| formula | symmetry | system | theory | result |
|---|---|---|---|---|
| triclinic Ga2 Mn1 Se3 Te1 | P1, No. 1 | - | r2SCAN+rVV10 | vibrational contribution to the free energy at 50 K 27 meV per atom; vibrational contribution to the free energy at 100 K 22 meV per atom; vibrational contribution to the free energy at 200 K -1 meV per atom; vibrational contribution to the free energy at 298 K -35 meV per atom; vibrational contribution to the free energy at 600 K -181 meV per atom; vibrational contribution to the free energy at 1000 K -436 meV per atom |
| cubic Ca1 Cu3 Ga2 O12 Ta2 | Pn-3, No. 201 | 600 K | r2SCAN | cubic-to-harmonic force ratio in percent at classical thermal displacements 21; percentage contribution of four-phonon processes to the scattering of heat-carrying phonons 8; Wigner coherence term as a percentage of total κ_L 24 |